DFT results

## CsAu3S2 (P-3m1)
r2SCAN+rVV10 results
ρ: 7.84 g/cm³
energy above the lowest-energy combination of other phases: -30 meV/atom
energy of cohesion: 3.58 eV/atom